Calculated properties

* free pair of neutral silicon and gallium atoms, pair energy minus the sum of the isolated-atom energies, lowest state found: scalar-relativistic MP2 (remark: not checked against measurements) potential energy of interaction with the atoms 2 Å apart -1.471 eV, potential energy of interaction with the atoms 2.2 Å apart -2.249 eV
* Rh(111) with adsorbed CH₂F₂: rev-vdW-DF2 adsorption zero-point energy difference, adsorbed minus free state 0.01 eV, q_Bader(ads) -0.04 e, ΔΦ upon adsorption (1 adsorbate per 1.01 nm²) -0.42 eV, highest adsorbate normal-mode frequency (harmonic approximation) 3012 cm-1